Calculations on the (11-20) surface of Ba2Pd6SiAs [R-3m] (10.0 Å film) with r2SCAN+SOC yield a WF of 3.76 eV.
With PBEsol, we obtain for a (112̄0)-cut slab of Mg₂Pd₃Sb (thickness ≈ 9 Å, indices referred to the ordered cell) a WF of 4.16 eV.
With r2SCAN, we obtain for the (110) surface of ScRu2Bi [Fm-3m] (4.5 Å film) a WF of 3.46 eV.
Calculations on a (101̄0) slab of Mg₃La₃Au₂In [P6̄2m] (13.1 Å thick film) with MS-B86bl yield a WF of 2.64 eV.
Calculations on the (101) surface of PtCu6 [I4/mmm] (8.0 Å film) with PBEsol yield a WF of 4.70 eV.
Calculations on a (110) slab of Ba₂YMoO₆ [Fm3̄m] (11.8 Å thick film) with LDA yield a WF of 2.68 eV.
With PBEsol, we obtain for a (101) slab of Ag₂Cu₃ [I4/mmm] (8.2 Å thick film) a WF of 4.45 eV.
Calculations on a (0001) slab of RuRh [P3̄m1] (17.1 Å thick film) with r2SCAN+SOC yield a WF of 5.05 eV.